Computed values

* Sr4Al5Zn [Amm2]: rMS-RPBEl (remark: doubtful: it includes the strain energy of another functional's geometry) E_form -0.17 eV atom⁻¹
* LaCa6 [R-3]: HSE06 hybrid DFT E_form 0.05 eV atom⁻¹
* SrHg2Ga2 [P4/nmm]: BEEF-vdW (remark: doubtful: it includes the strain energy of another functional's geometry) E_form -0.19 eV atom⁻¹
* In3PtAu2 [P4/mmm]: r2SCAN meta-GGA E_form -0.22 eV atom⁻¹
* MnFeCo3Ni3 [Amm2]: PET-OMat-S (machine-learned potential) E_form -0.03 eV atom⁻¹
* VMn4Mo5 [P4/mmm]: DFT-LDA (remark: doubtful: it includes the strain energy of another functional's geometry) E_form 0.09 eV atom⁻¹
* KBiF6 [R-3]: r2SCAN meta-GGA E_form -2.38 eV atom⁻¹
* HfPt2SSe5 [P3m1]: rev-vdW-DF2 E_form -0.70 eV atom⁻¹